bilayer GaSe-type In₂SeTe, AbbA CbbC stacking, top layer flipped relative to the bottom one so that Se faces Se, top layer Se-In-In-Te from the bottom, sites lettered from the bottom, anions in capitals; optB86b-vdW (remark: not checked against measurements); interlayer shear mode of rigid layers: 15.7 cm-1; interlayer breathing mode of rigid layers: 21.1 cm-1
bilayer of α-In2Se3-type Al2Te3 (fourfold side down) on α-In2Se3-type Al2Te3 (fourfold side up) in AcBbA BaAcB stacking, sites lettered from the bottom, anions in capitals; rev-vdW-DF2 (remark: not checked against measurements); interlayer shear mode of rigid layers: 11.0 cm-1; interlayer breathing mode of rigid layers: 21.1 cm-1
a bilayer of α-In2Se3-type Ga2Te3 (fourfold side up) on α-In2Se3-type Ga2Te3 (fourfold side down) in AbBcA BcAaB stacking, sites lettered from the bottom, anions in capitals; optB86b-vdW (remark: not checked against measurements; rough, as the gap is nearly or fully closed; a layer's own planes slip at some shifts, so it may keep its form only by symmetry); interlayer shear mode of rigid layers: 14.4 cm-1; interlayer breathing mode of rigid layers: 19.3 cm-1